Computed values

When CrB-type niobium monoboride (001) (6.3 Å film) is calculated with DFT-PBEsol, the density of states within about 0.2 eV of the Fermi level is 0.346 states/eV per atom. When monoclinic tungsten diphosphide (100) [C2/m, No. 12] (7.4 Å film) is calculated with DFT-PBE, the density of states within about 0.2 eV of the Fermi level is 0.538 states/eV per atom. When monoclinic IrCoGeSi [P2<sub>1</sub>, No. 4] is calculated with DFT (LDA), the density of states within about 0.2 eV of the Fermi level is 0.344 states/eV per atom. When orthorhombic TiPtSi<sub>2</sub> (010) [Pmc2<sub>1</sub>, No. 26] (4.7 Å film) is calculated with DFT-PBE, the density of states within about 0.2 eV of the Fermi level is 0.794 states/eV per atom. When WC-type zirconium monotelluride (11-20) (15.2 Å film) is calculated with DFT-PBEsol, the density of states within about 0.2 eV of the Fermi level is 0.519 states/eV per atom. We ran DFT-PBEsol on MnP-type nickel germanide (001) (11.5 Å film) and found that its density of states within about 0.2 eV of the Fermi level is 0.459 states/eV per atom. We ran DFT (LDA) on L12 ScIr<sub>3</sub> (111) [Pm-3m, No. 221] (11.2 Å film) and found that its density of states within about 0.2 eV of the Fermi level is 1.038 states/eV per atom. We ran DFT-PBE on orthorhombic MoOS (100) [Cmmm, No. 65] (13.8 Å film) and found that its density of states within about 0.2 eV of the Fermi level is 0.593 states/eV per atom. When the (100) surface of CoAuGeSi [Pmn21] (3.6 Å film) is calculated with DFT-PBEsol, the density of states within about 0.2 eV of the Fermi level is 0.724 states/eV per atom. When orthorhombic CoNiGeSi (010) [Pmn2<sub>1</sub>, No. 31] (10.7 Å film) is calculated with DFT-PBEsol, the density of states within about 0.2 eV of the Fermi level is 0.793 states/eV per atom. We ran DFT-PBE on the (10-10) surface of PdAuSn2 [P-3m1] (14.7 Å film) and found that its density of states within about 0.2 eV of the Fermi level is 0.432 states/eV per atom. When the (11-20) surface of CSi3 [R3m] (6.8 Å film) is calculated with PBE+D3, the density of states within about 0.2 eV of the Fermi level is 0.263 states/eV per atom. We ran DFT-PBEsol on L10 AuCu [P4/mmm] and found that its density of states within about 0.2 eV of the Fermi level is 0.298 states/eV per atom and its mean Fermi velocity is 9.281 10⁵ m/s. When a (111) thin film of cobalt disilicide (about 12 Å thick) is calculated with DFT-PBE, the density of states within about 0.2 eV of the Fermi level is 0.519 states/eV per atom. We ran DFT (LDA) on orthorhombic titanium monosilicide (100) [Cmmm, No. 65] (3.6 Å film) (remark: doubtful) and found that its density of states within about 0.2 eV of the Fermi level is 1.052 states/eV per atom. When C1b NiMnSb (110) (8.2 Å film) is calculated with DFT-PBEsol, the density of states within about 0.2 eV of the Fermi level is 0.374 states/eV per atom and the largest spin moment on one atom is 3.777 μB. When FeB-type hafnium monosilicide (100) (13.7 Å film) is calculated with DFT-r2SCAN, the density of states within about 0.2 eV of the Fermi level is 0.409 states/eV per atom. We ran DFT (LDA) on CsCl-type HfRu (110) (11.3 Å film) and found that its density of states within about 0.2 eV of the Fermi level is 0.598 states/eV per atom. When hexagonal indium bismuthide [P6<sub>3</sub>/mmc, No. 194] is calculated with DFT-PBEsol, the density of states within about 0.2 eV of the Fermi level is 0.593 states/eV per atom. When monoclinic Pt<sub>3</sub>Au<sub>2</sub>Cu (100) [C2/m, No. 12] (8.5 Å film) is calculated with DFT-PBE (remark: doubtful), the density of states within about 0.2 eV of the Fermi level is 0.652 states/eV per atom. When a (111) thin film of CuNi<sub>3</sub> (about 8 Å thick, with Co for the outermost Cu) is calculated with DFT-PBEsol, the density of states within about 0.2 eV of the Fermi level is 1.351 states/eV per atom, the spin polarisation near the Fermi level is -78.03 % and the largest spin moment on one atom is 1.843 μB. When hexagonal close-packed lead (10-10) (12.0 Å film) is calculated with rev-vdW-DF2, the density of states within about 0.2 eV of the Fermi level is 0.616 states/eV per atom. We ran DFT-PBE on TaGa3 [I4/mmm] and found that its density of states within about 0.2 eV of the Fermi level is 0.195 states/eV per atom. When B11 TiCu is calculated with PW91, the density of states within about 0.2 eV of the Fermi level is 0.617 states/eV per atom and the mean Fermi velocity is 3.875 10⁵ m/s.